First-principles data

When MgAl$_2$Se$_4$ (space group R$\bar{3}$m) is calculated with r2SCANh, the calculated band-gap energy is 2.29 eV.